First-principles data

ScAl (Pm-3m), dissolved Cr, rich limits set by the pure elements or spontaneous vacancies, ignoring other compounds by optB86b-vdW on r2SCAN geometries (remark: the same calculation in r2SCAN missed its lab check; this route is in doubt) -> equilibrium activation energy of diffusion by Sc vacancies, from its most stable site (Sc-rich) 3.90 eV, equilibrium activation energy of diffusion by Al vacancies, from its most stable site (Sc-rich) 3.13 eV, equilibrium activation energy of diffusion by Sc vacancies, from its most stable site (Al-rich) 1.64 eV, equilibrium activation energy of diffusion by Al vacancies, from its most stable site (Al-rich) 4.67 eV